Calculations on SrRhZn (Imma, No. 74) with PET-OMat-S (machine-learned potential) yield a lowest optical phonon at the zone centre (negative if imaginary) of 63.58 cm⁻¹.
Calculations on Sr2MnO4 (I4/mmm, No. 139) ((100) biaxial strain, ε = +2.4%) with DFT (PBEsol) (remark: not the ground state) yield a net magnetic moment of 0.43 μB/atom.